DFT results

Task: estimate the DFT (r2SCAN) result for Ta$_3$V$_2$B$_6$ (#65).
Answer: density 10.84 g/cm³, energy above competing phases 16 meV/atom, cohesive energy 7.25 eV/atom and states at Fermi level 0.28 per eV per atom

Task: estimate the r²SCAN+rVV10 result for Bi$_4$(P$_2$Se$_6$)$_3$ (#14).
Answer: density 5.39 g/cm³, energy above competing phases -53 meV/atom and cohesive energy 3.11 eV/atom

Task: estimate the r²SCAN+U result for TlFeMo2O8 (P-3).
Answer: density 4.74 g/cm³ and energy above competing phases 7 meV/atom

Task: estimate the DFT (r2SCAN) result for Ba$_6$HfO$_8$ (#225).
Answer: density 6.02 g/cm³, energy above competing phases 67 meV/atom and cohesive energy 5.76 eV/atom

Q: What does r²SCAN+U give for Cd2Mn3O8 (C2/m)?
A: The density is 5.86 g/cm³ and the energy above competing phases is -42 meV/atom.

Q: What does DFT (r2SCAN) give for LuAuSn (#216)?
A: The density is 11.28 g/cm³, the energy above competing phases is -162 meV/atom, the cohesive energy is 4.52 eV/atom and the states at Fermi level is 0.03 per eV per atom.

Q: What does DFT (r2SCAN) give for SrNi$_2$Sb$_2$ (#139)?
A: The density is 7.00 g/cm³, the energy above competing phases is 13 meV/atom, the cohesive energy is 3.78 eV/atom and the states at Fermi level is 0.47 per eV per atom.

Q: What does r²SCAN+rVV10 give for TlPb2Se3 (P-3m1)?
A: The density is 8.36 g/cm³, the energy above competing phases is 35 meV/atom, the cohesive energy is 3.31 eV/atom and the states at Fermi level is 0.51 per eV per atom.

Q: What does DFT (r2SCAN) give for CuGaTeS (#9)?
A: The density is 5.38 g/cm³, the energy above competing phases is 40 meV/atom and the cohesive energy is 3.48 eV/atom.

Q: What does DFT (r2SCAN) give for wurtzite MgTe?
A: The density is 3.73 g/cm³, the energy above competing phases is -526 meV/atom and the cohesive energy is 3.05 eV/atom.
As measured, it has a density of 3.85 g/cm³ (wurtzite). As measured, MgTe (phase not stated) has a cohesive energy of 2.86 eV per atom (heats of formation).

Task: estimate the DFT (r2SCAN) result for SrY8Co4 (I4/m).
Answer: density 4.65 g/cm³, energy above competing phases 155 meV/atom, cohesive energy 4.04 eV/atom and states at Fermi level 0.81 per eV per atom

Q: What does r²SCAN+rVV10 give for Cd$_3$In$_2$S$_6$ (#146)?
A: The density is 4.46 g/cm³, the energy above competing phases is 60 meV/atom and the cohesive energy is 3.27 eV/atom.

Q: What does r²SCAN+U give for TiV$_2$O$_6$ (#136)?
A: The density is 4.52 g/cm³ and the energy above competing phases is 15 meV/atom.

Q: What does r²SCAN+rVV10 give for Sb$_4$Te$_3$ (#166)?
A: The density is 6.41 g/cm³, the energy above competing phases is 2 meV/atom, the cohesive energy is 2.76 eV/atom and the states at Fermi level is 0.04 per eV per atom.

Q: What does DFT (r2SCAN) give for Er$_3$Pd$_8$Sb$_4$ (#225)?
A: The density is 10.79 g/cm³, the energy above competing phases is 38 meV/atom and the states at Fermi level is 0.56 per eV per atom.

Task: estimate the DFT (r2SCAN) result for ordered Cd$_{0.2}$Zn$_{0.8}$O (#36).
Answer: density 5.98 g/cm³, energy above competing phases 20 meV/atom and cohesive energy 3.63 eV/atom